Computed values

1. K4Na4SOSe2 [I4mm]: DFT (LDA) (remark: doubtful: it includes the strain energy of another functional's geometry) energy of mixing from K2Na2SSe and K2Na2OSe in the P4mm structure 4.219 meV/atom